Formula  Case  Theory  Remark  Result
low-density amorphous structure of InGaZnO4 at 4.75 grams per cubic centimetre  O atom (bonded to 1 In, 1 Ga and 1 Zn; 3.02 Å from the defect) at interstitial H (charge -1; as H on metal; nearest metals Zn at 1.6 Å, In at 2.1 Å, Zn at 2.1 Å, Ga at 3.0 Å and In at 3.2 Å)  HSE06 on r2SCAN geometries  such values missed their lab check; a learned potential made the glass; usually not the lowest form at this charge  ¹⁷O quadrupolar coupling constant C_Q 4.13 MHz
a-In-Zn-O (cation ratio In:Zn = 2:1)  O atom (bonded to 2 In and 2 Zn at 1.98 to 2.21 Å), defect-free, quenched sample 2  r2SCAN  such values missed their lab check; a learned potential made the glass  ¹⁷O quadrupolar coupling constant C_Q -3.12 MHz; η (EFG) 0.76
amorphous 1:3:2 indium-gallium-zinc oxide  O atom (bonded to 2 Ga and 1 Zn; to 2 Ga and 2 Zn without the defect; 3.94 Å from the defect) at an O vacancy (charge +2; the missing O was bonded to 1 In, 1 Ga and 1 Zn; nearest metals In at 2.2 Å, Ga at 2.5 Å, Zn at 2.7 Å, Zn at 3.0 Å and Ga at 3.8 Å)  r2SCAN  such values missed their lab check; a learned potential made the glass; includes a lasting rearrangement of the glass; the sign means little, as η is near 1  ¹⁷O quadrupolar coupling constant C_Q -4.58 MHz; η (EFG) 0.97
amorphous 1:2:1 indium-gallium-zinc oxide  O atom (bonded to 1 In, 2 Ga and 1 Zn; 3.30 Å from the defect) at interstitial H (charge -1; as a hydroxyl; nearest metals Ga at 2.5 Å, Ga at 2.6 Å, Ga at 2.9 Å, Ga at 3.0 Å and Zn at 3.2 Å)  r2SCAN  such values missed their lab check; a learned potential made the glass; metals trap two of the electrons, and in HSE06 such forms are almost never as stable as charge +1  ¹⁷O quadrupolar coupling constant C_Q 3.04 MHz; η (EFG) 0.85
amorphous In-Zn oxide (In:Zn = 1:3)  O atom (bonded to 3 In and 1 Zn; 2.65 Å from the defect) at interstitial H (charge +1; as a hydroxyl; nearest metals Zn at 2.4 Å, Zn at 2.4 Å, Zn at 2.4 Å, In at 2.5 Å and In at 2.7 Å)  r2SCAN  such values missed their lab check; a learned potential made the glass; the sign means little, as η is near 1  ¹⁷O quadrupolar coupling constant C_Q 3.41 MHz; η (EFG) 0.90
amorphous 5:1:3 indium-gallium-zinc oxide  O atom (bonded to 2 In and 2 Zn; 3.54 Å from the defect) at interstitial H (charge -1; as H on metal; nearest metals In at 1.8 Å, Zn at 1.9 Å, In at 2.3 Å, Ga at 2.5 Å and Zn at 3.4 Å)  r2SCAN  such values missed their lab check; a learned potential made the glass; usually not the lowest form at this charge; the sign means little, as η is near 1  ¹⁷O quadrupolar coupling constant C_Q 2.36 MHz; η (EFG) 0.94
amorphous Ga-Zn oxide (Ga:Zn = 1:5)  O atom (bonded to 1 Ga and 3 Zn; 3.53 Å from the defect) at an O vacancy holding two H (charge +2; as one H on metal and a hydroxyl; the missing O was bonded to 2 Ga and 1 Zn; nearest metals Ga at 1.4 Å, Zn at 1.9 Å, Ga at 2.3 Å, Zn at 3.6 Å and Zn at 3.6 Å)  r2SCAN  such values missed their lab check; a learned potential made the glass; includes a lasting rearrangement of the glass  ¹⁷O quadrupolar coupling constant C_Q 1.55 MHz; η (EFG) 0.25
amorphous In-Ga-Zn oxide (In:Ga:Zn = 10:1:1)  O atom (bonded to 2 In and 2 Ga; 3.54 Å from the defect) at interstitial H (charge -1; as a hydroxyl; nearest metals In at 2.6 Å, In at 2.7 Å, In at 2.7 Å, In at 2.8 Å and In at 2.9 Å)  r2SCAN  such values missed their lab check; a learned potential made the glass; it may ionize in a larger cell; metals trap two of the electrons, and in HSE06 such forms are almost never as stable as charge +1  ¹⁷O quadrupolar coupling constant C_Q 1.73 MHz; η (EFG) 0.51
amorphous In-Ga oxide (In:Ga = 1:5)  O atom (bonded to 2 In and 2 Ga; 2.83 Å from the defect) at an O vacancy (charge 0; the missing O was bonded to 1 In and 2 Ga; nearest metals In at 1.5 Å, Ga at 1.8 Å, Ga at 2.5 Å, Ga at 3.4 Å and Ga at 3.7 Å)  LAK on r2SCAN geometries  such values missed their lab check; a learned potential made the glass  ¹⁷O quadrupolar coupling constant C_Q -2.61 MHz
a-Ga-Zn-O (cation ratio Ga:Zn = 2:1)  O atom (bonded to 3 Ga; 3.30 Å from the defect) at an O vacancy holding two H (charge +2; as one H on metal and a hydroxyl; the missing O was bonded to 3 Ga; nearest metals Ga at 1.6 Å, Ga at 2.0 Å, Ga at 2.3 Å, Zn at 3.1 Å and Ga at 3.2 Å)  HSE06 on r2SCAN geometries  such values missed their lab check; a learned potential made the glass  ¹⁷O quadrupolar coupling constant C_Q 4.67 MHz
amorphous 2:1:1 indium-gallium-zinc oxide  O atom (bonded to 3 Ga; 2.55 Å from the defect) at interstitial H (charge -1; as a hydroxyl; nearest metals In at 2.7 Å, In at 2.8 Å, In at 2.9 Å, Ga at 2.9 Å and Ga at 2.9 Å)  HSE06 on r2SCAN geometries  such values missed their lab check; a learned potential made the glass; metals trap two of the electrons, and in HSE06 such forms are almost never as stable as charge +1; includes a lasting rearrangement of the glass; the sign means little, as η is near 1  ¹⁷O quadrupolar coupling constant C_Q 4.76 MHz
amorphous 1:3:6 indium-gallium-zinc oxide  O atom (bonded to 3 In and 1 Ga; to 2 In and 1 Ga without the defect; 3.18 Å from the defect) at an O vacancy holding two H (charge 0; as two H on metals; the missing O was bonded to 1 In, 1 Ga and 2 Zn; nearest metals Ga at 1.8 Å, Zn at 1.8 Å, Zn at 2.5 Å, In at 2.9 Å and Zn at 3.5 Å)  HSE06 on r2SCAN geometries  such values missed their lab check; a learned potential made the glass; includes a lasting rearrangement of the glass  ¹⁷O quadrupolar coupling constant C_Q 1.58 MHz